Crystal & Space group & Case & Functional & Result \\
\hline
arsenic in silicon (001) strained by −4% and exposed to hydrogen at Δμ = −0.2 eV & - & - & r²SCAN & surface energy 0.487 J/m²; clearing potential -1.02 eV; mean surface stress 1.07 N/m; distance to a phase boundary 0.098 eV; segregation energy -0.883 eV \\
thallium protactinium oxide TlPaO$_{3}$ & Pm-3m & (100) surface plane & r²SCAN & surface energy 0.78 J/m2 \\